Within r²SCAN+D3(BJ), Cd2Ga2O5 (space group R3m) (remark: doubtful) is found to have a harmonic average of the effective mass of holes over crystal directions of 1.262 m_e.
NaScTi2O6 (space group R3) was studied in PBEsol+U (remark: doubtful), where its harmonic average of the effective mass of holes over crystal directions equals 2.545 m_e.